{"formula": "Sc3S2", "sg": "R-3m", "xc": "DFT-r2SCAN", "elongation of the equilibrium shape": 1.2, "flatness of the equilibrium shape": 1, "share of the equilibrium shape on its main form of face [%]": 100, "mean surface energy of the equilibrium shape [J/m²]": 0.73, "formation energy of a 5 nm particle [eV per atom]": -1.556, "sphericity of the equilibrium shape": 0.80}
{"formula": "BaCu4As2", "sg": "R-3m", "xc": "DFT-r2SCAN", "elongation of the equilibrium shape": 1.21, "flatness of the equilibrium shape": 1, "share of the equilibrium shape on its main form of face [%]": 33, "mean surface energy of the equilibrium shape [J/m²]": 0.714, "formation energy of a 5 nm particle [eV per atom]": -0.297, "sphericity of the equilibrium shape": 0.95}
{"formula": "Zr6CO2", "sg": "P-31m", "xc": "r2SCAN+rVV10", "elongation of the equilibrium shape": 1.02, "flatness of the equilibrium shape": 1, "share of the equilibrium shape on its main form of face [%]": 27, "mean surface energy of the equilibrium shape [J/m²]": 1.95, "formation energy of a 5 nm particle [eV per atom]": -1.308, "sphericity of the equilibrium shape": 0.96}
{"formula": "Hg2Cd", "sg": "I4/mmm", "xc": "r2SCAN+rVV10", "elongation of the equilibrium shape": 1.23, "flatness of the equilibrium shape": 1, "share of the equilibrium shape on its main form of face [%]": 36, "mean surface energy of the equilibrium shape [J/m²]": 0.60, "formation energy of a 5 nm particle [eV per atom]": 0.101, "sphericity of the equilibrium shape": 0.95}